{"formula": "LiRhS2", "sg": "P-3m1, no. 164", "xc": "r²SCAN", "electron mass (in the ab plane) [m_e]": 0.55, "electron mass (along c) [m_e]": 0.88}
{"formula": "FrK(ClO4)2", "sg": "R-3m", "xc": "r²SCAN", "electron mass (in the ab plane) [m_e]": 0.54, "electron mass (along c) [m_e]": 0.52}
{"formula": "Hg5O4Cl2", "sg": "Ibam", "xc": "r²SCAN", "electron mass (along c) [m_e]": 0.25, "electron mass (along a) [m_e]": 0.25, "electron mass (along b) [m_e]": 0.36}
{"formula": "BaZn3ScGaO7", "sg": "P63mc, no. 186", "xc": "r²SCAN", "electron mass (in the ab plane) [m_e]": 0.35, "electron mass (along c) [m_e]": 0.36}
{"formula": "CaSbO2Cl", "sg": "Cmcm", "xc": "r²SCAN", "electron mass (along c) [m_e]": 0.58, "electron mass (along a) [m_e]": 0.91, "electron mass (along b) [m_e]": 1.2}
{"formula": "KTa3O6(TeO3)2", "sg": "Pbcm", "xc": "r²SCAN", "electron mass (along c) [m_e]": 0.65, "electron mass (along a) [m_e]": 4.9, "electron mass (along b) [m_e]": 6.3}
{"formula": "Cu2MgSn3S8", "sg": "R-3m, no. 166", "xc": "r²SCAN", "electron mass (in the ab plane) [m_e]": 0.25, "electron mass (along c) [m_e]": 0.18}
{"formula": "SrCoOSe", "sg": "P63mc, no. 186", "xc": "r²SCAN", "electron mass (in the ab plane) [m_e]": 4.3, "electron mass (along c) [m_e]": 10}
{"formula": "SrY2PtO6", "sg": "P21/c, no. 14", "xc": "r²SCAN", "electron mass (along b) [m_e]": 1.5, "electron mass (at 11° from the normal to the bc plane) [m_e]": 2.4, "electron mass (at 11° from c) [m_e]": 4.0}
{"formula": "C10H8N2S", "sg": "P-1, no. 2", "xc": "r2SCAN+rVV10", "electron mass (at 6° from the normal to the ab plane) [m_e]": 2.1, "electron mass (at 19° from [1−10]) [m_e]": 3.3, "electron mass (at 5° from [110]) [m_e]": 9.1}
{"formula": "K5CrCl8", "sg": "Cmmm", "xc": "r2SCAN+U+rVV10", "electron mass (along b) [m_e]": 39, "electron mass (along a) [m_e]": 39}
{"formula": "Mg2CoN2", "sg": "C2/m, no. 12", "xc": "r²SCAN", "electron mass (along a) [m_e]": 1.6, "electron mass (along b) [m_e]": 3.5, "electron mass (normal to the ab plane) [m_e]": 6.9}